r²SCAN+rVV10 gives tetragonal (P42/nmc) Hf0.5Zr0.5O2 with Ge on 25% of the cation sites (stress-free, one quasi-random Hf12Zr12Ge8O64 cell) (remark: the tetragonal cell is distorted, and is tetragonal only on average; the cell is held, and may deform if free) an average transverse effective charge Z*<sub>T</sub> of Ge of 4.17 e, an average transverse effective charge Z*<sub>T</sub> of Hf of 5.17 e, an average transverse effective charge Z*<sub>T</sub> of Zr of 5.30 e and an average transverse effective charge Z*<sub>T</sub> of O of -2.49 e. r²SCAN+rVV10 gives germanium-doped ZrO<sub>2</sub>, monoclinic P21/c polymorph, 6.25% cation-site doping (coherent with the (001) plane of the polar phase at +1% biaxial strain, in its own most stable orientation, one SQS supercell (Zr<sub>30</sub>Ge<sub>2</sub>O<sub>64</sub>)) an average transverse effective charge Z*<sub>T</sub> of Ge of 4.47 e, an average transverse effective charge Z*<sub>T</sub> of Zr of 5.29 e and an average transverse effective charge Z*<sub>T</sub> of O of -2.62 e.